Simulation summary

DFT-PBEsol predicts that Lu6O3N2 in C2/m, monoclinic (+1.5% biaxial strain in the (100) plane, other dimensions held) has a density of states N(E) averaged over approximately EF ± 0.4 eV of 0.329 states/eV per atom, a strain energy per atom of 6.955 meV/atom and an average in-plane stress (tensile positive) of 5.140 GPa.

DFT-HSE06 gives HfZn3AlGa2 in C2/m, monoclinic (C2/m order with 33% unlike pairs) a density of states N(E) averaged over approximately EF ± 0.4 eV of 0.219 states/eV per atom.

DFT-HSE06 predicts that Nb2WReS8 in Pm, monoclinic has a density of states N(E) averaged over approximately EF ± 0.4 eV of 0.199 states/eV per atom.

rVV10 gives ordered VPtSe3.5Te0.5 in P3m1, trigonal (spins alternating (10-10) planes) a density of states N(E) averaged over approximately EF ± 0.4 eV of 0.585 states/eV per atom, a maximum local spin moment of 1.257 μ_B and an energy relative to the ferromagnetically initialized configuration of 45.65 meV per V atom.